| Formula | Space group | Functional | Result |
|---|---|---|---|
| C6H6LiNO4 | P2_1/c, monoclinic | r²SCAN+rVV10 | hole mass (along a) 2.7 m_e; hole mass (along b) 13 m_e; hole mass (along c) 17 m_e |
| Cs4La3YS8 | R-3m | r²SCAN+rVV10 | hole mass (in the ab plane) 1.2 m_e; hole mass (along c) 2.7 m_e |
| Mn5O8 | R-3m, rhombohedral | r²SCAN+U | hole mass (in the ab plane) 1.1 m_e; hole mass (along c) 3.5 m_e |
| BaVF6 | P-1, triclinic | r²SCAN+U | hole mass (at 17° from [111]) 14 m_e; hole mass (at 18° from b) 43 m_e |
| K2LiNpSe4 | P2/m, monoclinic | r²SCAN+rVV10 | hole mass (along b) 1.3 m_e |
| ordered Cd0.8Zn0.2Te | R3m, rhombohedral | r²SCAN+rVV10 | hole mass (in the ab plane) 0.49 m_e; hole mass (along c) 1.7 m_e |
| PbEr2Se4 | Pnma | r²SCAN+rVV10 | hole mass (along c) 0.65 m_e; hole mass (along a) 1.1 m_e; hole mass (along b) 2.0 m_e |
| CsZnMnF6 | Imma, orthorhombic | r²SCAN+U | hole mass (along b) 4.1 m_e; hole mass (along c) 12 m_e; hole mass (along a) 20 m_e |
| barium phosphide | P-3m1, trigonal | r²SCAN+rVV10 | hole mass (in the ab plane) 1.6 m_e; hole mass (along c) 0.28 m_e |
| diopside-type CaMgGe2O6 | - | r2SCAN meta-GGA | hole mass (at 4° from [10−1]) 1.1 m_e; hole mass (along b) 6.4 m_e; hole mass (at 30° from the normal to the ab plane) 8.2 m_e |
| BaZrGe3O9 | P-6c2 | r2SCAN meta-GGA | hole mass (in the ab plane) 13 m_e; hole mass (along c) 1.8 m_e |
| BaV(AsO4)2 | C2/m | r²SCAN+U | hole mass (along b) 3.5 m_e; hole mass (normal to the ab plane) 4.6 m_e; hole mass (along a) 10 m_e |
| K5AuO2Te | P4/mmm, tetragonal | r²SCAN+rVV10 | hole mass (in the ab plane) 3.0 m_e; hole mass (along c) 4.9 m_e |
| LiBaAs | P-6m2, hexagonal | r²SCAN+rVV10 | hole mass (in the ab plane) 1.5 m_e; hole mass (along c) 0.11 m_e |
| RbPt2O3 | R-3m | r2SCAN meta-GGA | hole mass (in the ab plane) 1.3 m_e; hole mass (along c) 44 m_e |
| yttrium arsenate | P2_1/c, monoclinic | r2SCAN meta-GGA | hole mass (along b) 7.3 m_e; hole mass (at 7° from the normal to the ab plane) 15 m_e; hole mass (at 7° from a) 19 m_e |
| titanic chloride | P2_1/c, monoclinic | r²SCAN+rVV10 | hole mass (at 11° from [101]) 5.3 m_e; hole mass (along b) 8.6 m_e; hole mass (at 10° from [10−1]) 14 m_e |
| AgMnBrCl6 | C2 | r²SCAN+U+rVV10 | hole mass (at 14° from c) 1.6 m_e; hole mass (along b) 3.5 m_e; hole mass (at 14° from the normal to the bc plane) 12 m_e |
| CeGdCu2O2S2 | P4mm, tetragonal | r2SCAN meta-GGA | hole mass (in the ab plane) 16 m_e |
| Fr2GeTe3O12 | R-3m, rhombohedral | r2SCAN meta-GGA | hole mass (in the ab plane) 3.7 m_e; hole mass (along c) 2.0 m_e |
| Ba5MnN5 | C2/m, monoclinic | r2SCAN meta-GGA | hole mass (at 9° from [10−1]) 3.2 m_e; hole mass (at 3° from [101]) 6.1 m_e; hole mass (along b) 11 m_e |
| C10H15Br2Cl3O | P2_1, monoclinic | r²SCAN+rVV10 | hole mass (along a) 12 m_e; hole mass (along b) 34 m_e |
| MgMnInO4 | P4122 | r²SCAN+U | hole mass (in the ab plane) 38 m_e; hole mass (along c) 5.0 m_e |
| La2Ti2SiO9 | C2/m, monoclinic | r2SCAN meta-GGA | hole mass (along b) 1.8 m_e; hole mass (at 2° from a) 7.2 m_e; hole mass (at 2° from the normal to the ab plane) 46 m_e |
| Rb2YPuTe4 | P2/m, monoclinic | r²SCAN+rVV10 | hole mass (along b) 0.32 m_e; hole mass (at 6° from a) 1.0 m_e; hole mass (at 6° from the normal to the ab plane) 4.6 m_e |
| La3Tc2O10 | C2/m | r2SCAN meta-GGA | hole mass (along b) 5.9 m_e; hole mass (at 12° from the normal to the bc plane) 10 m_e; hole mass (at 12° from c) 30 m_e |
| BiAuO2 | C2/m, monoclinic | r2SCAN meta-GGA | hole mass (at 13° from the normal to the bc plane) 1.2 m_e; hole mass (along b) 2.0 m_e; hole mass (at 13° from c) 8.7 m_e |
| SrPt(BO3)2 | R-3, rhombohedral | r2SCAN meta-GGA | hole mass (in the ab plane) 2.5 m_e; hole mass (along c) 2.4 m_e |
| CuFeCrO4 | P4122 | r²SCAN+U | hole mass (in the ab plane) 6.6 m_e; hole mass (along c) 4.5 m_e |
| LiMnNpS4 | C2/c, monoclinic | r2SCAN meta-GGA | hole mass (at 14° from the normal to the ab plane) 0.66 m_e; hole mass (at 14° from a) 2.7 m_e; hole mass (along b) 3.8 m_e |
| niobium(V) oxybromide | P-42_1m, tetragonal | r²SCAN+rVV10 | hole mass (along c) 0.83 m_e |
| RaY2NiO5 | Immm, orthorhombic | r²SCAN+U | hole mass (along a) 0.70 m_e; hole mass (along c) 2.7 m_e; hole mass (along b) 7.2 m_e |